We ran LAK ΔSCF on r2SCAN geometries on a Ga atom (with a share of the trapped electrons; neighbours O at 1.87, 1.88 and 1.92 Å; nearest metal Ga at 2.40 Å; 4.55 Å from the defect) at an O vacancy holding one H (charge -1; as H on metal; the missing O was bonded to 1 In and 2 Ga; nearest metals Ga at 1.6 Å, In at 2.1 Å, Ga at 2.5 Å, Zn at 3.4 Å and In at 3.5 Å) in amorphous InGaZnO4 of low density (5.53 g/cm³) (remark: not checked against measurements; a learned potential made the glass; metals trap two of the electrons, and in HSE06 such forms are almost never as stable as charge +1; includes a lasting rearrangement of the glass; without the cell's charged background, about 0.2 eV higher per unit of positive charge) and found that its EB(Ga 2p) − ⟨EB(Ga 2p, defect-free film)⟩ is -0.38 eV.